Simulation summary

DD-r2SCAN predicts that the O–O complex (O_i–O_i) in InGaZnO4 [P2/m] (ordered cation arrangement, net magnetization 0 μB (q = 0), 1 μB (q = -1), local-minimum rather than ground-state structure for q = 0) (remark: a lower electronic state was found; it has rearranged away from the named sites; one charge is never the lowest (negative U); the pair isn't bound at some charges; one vibration describes it poorly; from an extrapolated curve; such barriers missed their lab check, and real ones can be far lower) has a Marcus capture barrier (electron capture at charge 0) of 0.37 eV and a Marcus capture barrier (hole capture at charge -1) of 0.08 eV.